Calculated properties

compound & space group & functional & bulk modulus [GPa] & experiment \\
\hline
V2GaAl2 & C2/c & r²SCAN & 111 & - \\
KNiCl3 & P63cm & r²SCAN+U & 21 & - \\
IrMoNb₆ & Amm2, orthorhombic & r²SCAN & 215 & - \\
Magnéli phase V₉O₁₇ & - & r²SCAN+U & 214 & - \\
type-I clathrate Ba₄Si₂₃ & - & r²SCAN & 81 & bulk modulus 93 GPa (clathrate, 298 K, XRD) \\
Co₈Fe & I4/mmm, tetragonal & r²SCAN & 205 & - \\
Cu₂RhLa & Pmmn, orthorhombic & r²SCAN & 94 & - \\
TiCo2Pd & P4/mmm & r²SCAN & 178 & - \\